First-principles data

LuBiS3 (Pnma) / r2SCANh / static dielectric constant 33.7